the gas-phase protolysis Ga(CH3)3 + PH3 → Ga(CH3)2(PH2) + CH4 by ωB97M-V//ωB97X-D3(BJ) => reaction enthalpy ΔH<sub>r</sub> (298 K) -57.9 kJ/mol, free enthalpy of reaction Δ<sub>r</sub>G at 100 °C and 1 bar -58.4 kJ/mol, free enthalpy of reaction Δ<sub>r</sub>G at 200 °C and 1 bar -58.8 kJ/mol, free enthalpy of reaction Δ<sub>r</sub>G at 300 °C and 1 bar -59.2 kJ/mol, free enthalpy of reaction Δ<sub>r</sub>G at 400 °C and 1 bar -59.5 kJ/mol
amorphous ternary oxide containing indium and zinc in a mole ratio of 1 to 1, Zn atom (bonded to 4 O; 3.26 Å from the defect) at interstitial H (charge -1; as a hydroxyl; nearest metals In at 2.2 Å, Zn at 2.3 Å, Zn at 2.3 Å, Zn at 2.5 Å and Zn at 2.8 Å) by r²SCAN (remark: such values missed their lab check; a learned potential made the glass; it may ionize in a larger cell; metals trap two of the electrons, and in HSE06 such forms are almost never as stable as charge +1) => ⁶⁷Zn C_Q 22.0 MHz, η (EFG) 0.86
baddeleyite-type hafnia, substitutional Tc on the Hf site, charge -1, spin 1, about C1 symmetry, nucleus: O with 2 Hf at 2.03 to 2.10 Å and 1 Tc at 2.09 Å, 2.09 Å from the atom with the most spin by HSE06 => smallest-magnitude principal value of the ¹⁷O hyperfine tensor -2.76 MHz, ¹⁷O A-tensor eigenvalue of intermediate magnitude 3.85 MHz, ¹⁷O A-tensor eigenvalue of largest magnitude 5.89 MHz, core contribution to the ¹⁷O Fermi contact term 1.21 MHz
Ge(110):H (1 H per top Ge), etch step (*Ge)(*GeH)2GeH + N2O(g) → (*GeH)2GeH-O-*Ge + N2(g) (N2O inserting O into the Ge-Ge back bond), supercell cross-section 1.36 nm² by RPBE//r2SCAN+rVV10 (remark: not checked against measurements) => reactant adsorption energy (negative if bound) 0.05 eV, ΔE (separated reactants → separated products) -1.97 eV, energy of the adsorbed products relative to the separated reactants -1.92 eV, desorption energy of the gas-phase product -0.05 eV
α-quartz SiO<sub>2</sub>, F–vacancy defect pair (F<sub>O</sub>–v<sub>O</sub>), net spin moment: 1 μB for charge 0, 0 μB for charge -1, metastable defect configuration for charge 0 by HISS + one-dimensional multiphonon theory with HSE06 coupling (remark: it has rearranged away from the named sites; one vibration describes it poorly; from an extrapolated curve; other routes probably dominate; such values missed their lab check badly, and real capture can be far faster) => hole trapping cross-section at 300 K, direct multiphonon mechanism, trap charge -1 before capture 1.2e-21 cm²
non-crystalline In–Ga–Zn oxide with [In]:[Ga]:[Zn] = 2:3:1, Ga atom (with a share of the trapped electrons; neighbours O at 1.82, 1.88 and 1.94 Å; nearest metal Zn at 2.45 Å; 1.28 Å from the defect) at an O vacancy (charge 0; the missing O was bonded to 1 In, 1 Ga and 2 Zn; nearest metals Ga at 1.3 Å, Zn at 1.8 Å, Zn at 1.9 Å, In at 2.4 Å and In at 3.3 Å) by r²SCAN (remark: not checked against measurements; a learned potential made the glass; with the core hole its sign may differ) => initial-state gallium 1s core-electron binding energy minus its mean value in the film without defects 0.19 eV, initial-state chemical shift of the Ga 1s XPS binding energy from the same atom's defect-free value -0.04 eV
As-doped GaN (P63mc, 6.25% of N sites substituted, 2.7×10²¹ cm⁻³), periodically repeated neutral dopants, lattice constants fixed at the undoped r2SCAN values, no SOC by LAK on r2SCAN geometries (remark: not checked against measurements; the valence band edge is ill-defined) => computed average energy of the As p in-gap band measured from the valence-band maximum 0.52 eV, computed arsenic p gap-level bottom, from the VBM -0.08 eV, computed top of the As p level in the gap, above the valence band edge 1.18 eV, occupancy f of the As-p gap level 100 %, As share of the in-gap As p level 29 %
amorphous ternary oxide containing indium and gallium in a mole ratio of 2 to 1, O atom (bonded to 2 In and 1 Ga; 2.77 Å from the defect) at two interstitial H from a split H2 (charge 0; as one H on metal and a hydroxyl; the metals nearest to either H are In at 1.7 Å, Ga at 2.5 Å, In at 2.7 Å, In at 2.8 Å and In at 3.0 Å) by HSE06 on r2SCAN geometries (remark: such values missed their lab check; a learned potential made the glass) => ¹⁷O quadrupolar coupling constant C_Q 4.91 MHz